According to optB88-vdW//rev-vdW-DF2, decomposition of adsorbed Ru(CH3)Cl3 to adsorbed RuCl3 and adsorbed CH3 on the Ru(0001) surface (remark: this method puts whole depositions too far uphill) has a reaction energy (each species adsorbed separately) of 0.10 eV.
According to RPBE//rev-vdW-DF2, the reaction CN* → C* + N* on Mo/Si-terminated tetragonal MoSi2(110) (remark: not checked against measurements) has a reaction energy (each species adsorbed separately) of -1.12 eV.
According to RPBE//rev-vdW-DF2, CH3CH(CH3)O* → CH3C(CH3)O* + H* on Mo(110) (remark: not checked against measurements) has a reaction energy (each species adsorbed separately) of 0.21 eV.
At the r²SCAN+rVV10 level, the reaction Cl* + H* → HCl(g) (recombinative desorption) at neighbouring atoms of two dimers in one row (Si-Cl and Si-H) on otherwise clean Si(001)-2×1, strained by −1.5% in its plane (2.29 nm² cell) (remark: not checked against measurements; a state with two lone dangling bonds may have a lower, spin-polarized form) shows a reaction energy (to the separated products) of 2.72 eV.
According to RPBE//rev-vdW-DF2, the reaction Ru(dmbd)(CO)3* → Ru(CO)3* + dmbd* on Al-terminated RuAl(100) (dmbd: 2,3-dimethylbutadiene) (remark: this method puts whole depositions too far uphill) has a reaction energy (each species adsorbed separately) of -2.89 eV.
According to rev-vdW-DF2//r²SCAN+rVV10, the reaction MoCp2H2 → MoH(C5H5)2* + H* (MoCp2H2 = bis(cyclopentadienyl)dihydridomolybdenum) on amorphous WO3 with 4.1 OH per nm² (a model of tungsten's native oxide) (1.46 nm² cell) (remark: not checked against measurements; one patch of a glass that a learned potential made) has a reaction energy (from the separated reactants to the adsorbed products) of -0.50 eV.
According to r²SCAN+rVV10, the reaction [C4H12NSi]* + Ru(dmbd)(CO)3 → [C4H12NSi]Ru(dmbd)(CO)2* + CO (Ru(dmbd)(CO)3 = tricarbonyl(2,3-dimethylbutadiene)ruthenium) at a full inhibitor layer of bis(dimethylamino)dimethylsilane (bound by SiMe2(NMe2)2 + H* → SiC4H12N* + C2H7N; 2.1 per nm²) on amorphous SiO2 surface with an OH density of 4.1 nm⁻² (1.45 nm² cell) (remark: not checked against measurements; one patch of a glass that a learned potential made; the slab has a lower form) has a reaction energy (from the separated reactants to the adsorbed products) of 0.52 eV and a reaction energy (from the separated reactants to the separated products) of 0.69 eV.
At the optB88-vdW//rev-vdW-DF2 level, the reaction CO* → C* + O* on Co/Si-terminated CoSi(100) (remark: not checked against measurements; the surface itself rearranges) shows a reaction energy (each species adsorbed separately) of 1.36 eV.
According to RPBE//rev-vdW-DF2, the fragmentation Ta(NH)Br2(a) → TaBr2(a) + NH(a) on (10-11)-oriented ε-TaN with nitrogen termination (remark: this method puts whole depositions too far uphill) has a reaction energy (each species adsorbed separately) of 0.48 eV.
At the r²SCAN+rVV10//rev-vdW-DF2 level, the reaction of adsorbed Ti(NH3)I4 to give adsorbed Ti(NH2)(HI)I3 on a slab of TiN(100) terminated by N/Ti (remark: this method puts whole depositions too far uphill; a pose with a barely broken bond is lower) shows a reaction energy (each species adsorbed separately) of 2.42 eV.
According to ωB97M-V//r²SCAN+rVV10, the reaction O-H* + AlMe2(OiPr) → O-AlMe2* + iPrOH (AlMe2(OiPr) = isopropoxodimethylaluminium) on amorphous Al2O3 with 7.2 OH per nm² (1.11 nm² cell) (remark: not checked against measurements; includes a surface proton's move; one patch of a glass that a learned potential made; the slab has a lower form) has a reaction energy (from the separated reactants to the adsorbed products) of -2.36 eV, a reaction energy (from the separated reactants to the separated products) of -1.80 eV and a desorption energy of the gaseous product of 0.56 eV.
At the r²SCAN+rVV10 level, the reaction [C6H6N]* + HfCl4 → Cl* + [C6H6N]HfCl3 at a full inhibitor layer of aniline (bound by aniline + OH* → C6H6N* + H2O; 3.8 per nm²) on disordered RuO2 layer on Ru(0001), with 3.8 OH per nm² (a model of ruthenium's native oxide) (1.57 nm² cell) (remark: not checked against measurements; one patch of a glass that a learned potential made) shows a reaction energy (from the separated reactants to the separated products) of 0.83 eV.
At the r²SCAN+rVV10 level, the reaction Hf(NMe2)4 → C8H23HfN4* + H* (by C-H scission; Hf(NMe2)4 = tetrakis(dimethylamido)hafnium) at a full inhibitor layer of methanesulfonic acid (bound by MeSO3H → CH3SO3* + ½ H2; 6.1 per nm²), less one molecule per cell, on clean W(110) (1.48 nm² cell) (remark: not checked against measurements; a product has no bond to the surface, and might desorb; the inhibitors move aside, over an unknown barrier) shows a reaction energy (from the separated reactants to the adsorbed products) of -0.18 eV.
At the HSE06-D3(BJ)//r²SCAN+rVV10 level, the reaction NH2* + MeSO3H → O3SMe* + NH3 (MeSO3H = methanesulfonic acid) on amorphous Si3N4 with surface densities of 4.3 NH2 and 4.3 NH per nm² (1.16 nm² cell) (remark: not checked against measurements; its edge-sharing tetrahedra may be unusually reactive; one patch of a glass that a learned potential made; the slab has a lower form) shows a reaction energy (from the separated reactants to the adsorbed products) of -1.43 eV, a reaction energy (from the separated reactants to the separated products) of -1.08 eV and a desorption energy of the gaseous product of 0.35 eV.
At the optB88-vdW//rev-vdW-DF2 level, the NiSi(010) surface step CH3CH(CH)NCHCH(ad) → CH3C(CH)NCHCH(ad) + H(ad) (Ni/Si-terminated, cell edges b < a < c) (remark: not checked against measurements) shows a reaction energy (each species adsorbed separately) of -0.24 eV.
According to RPBE//rev-vdW-DF2, the reaction CN* → C* + N* on Ru/Si-terminated CsCl-type RuSi(110) (remark: not checked against measurements) has a reaction energy (each species adsorbed separately) of 0.87 eV.
At the rev-vdW-DF2 level, the dissociation of adsorbed CH3Cl into adsorbed CH3 and Cl on Si/Ti-terminated C54 TiSi2(131) (a < b < c setting) (remark: not checked against measurements) shows a reaction energy (each species adsorbed separately) of -1.79 eV.
At the rev-vdW-DF2 level, CH3COH* → CH3CO* + H* on Rh(111) (remark: not checked against measurements) shows a reaction energy (each species adsorbed separately) of -0.59 eV.
At the HSE06-D3(BJ)//r²SCAN+rVV10 level, the reaction H* + H* → H2(g) (recombinative desorption) at the two atoms of one dimer (Si-H and Si-H) on H-covered Ge(001)-2×1, with its top layer of Si (2.56 nm² cell) (remark: not checked against measurements) shows a reaction energy (to the separated products) of 2.12 eV, a reaction energy (to the adsorbed products, before desorption) of 2.06 eV and a desorption energy of the gaseous product of 0.07 eV.
At the r²SCAN+rVV10 level, the reaction Ca-O + H2O → Ca-OH + H-O of one molecule with one Ca-O bond in CaMgSi2O6 (amorphous) (at one 2.24 Å bond picked for a low transition state, with the attacked Ca bonded to 5 O, and the leaving O to 1 Si, 1 Mg and 1 Ca at angles of 99° and 107° to the bond) (remark: this method missed its lab check on reaction energies; a learned potential made the glass; other bonds change too; the search is unsure in glasses with a metal; the attacked bond doesn't fully break) shows a reaction energy (from the free gas and the empty glass, negative if favourable) of -1.01 eV.
According to r²SCAN+rVV10//rev-vdW-DF2, the reaction CH3OH* → CH2OH* + H* on Ir(111) (remark: not checked against measurements) has a reaction energy (each species adsorbed separately) of -0.32 eV.
At the rev-vdW-DF2 level, the dissociation of Ni(cyclo[C(CHCH3)CHCHCHCH])* into Ni* and cyclo[C(CHCH3)CHCHCHCH]* on the Si-terminated NiSi2(111) surface (remark: this method puts whole depositions too far uphill; a bond is so stretched that an adsorbate may be little more than its pieces) shows a reaction energy (each species adsorbed separately) of 0.05 eV.
According to r²SCAN+rVV10//rev-vdW-DF2, dissociation of adsorbed SiH2Br2 into SiH2Br* and Br* on Si-terminated NbSi2(10-12) (remark: not checked against measurements) has a reaction energy (each species adsorbed separately) of -0.94 eV.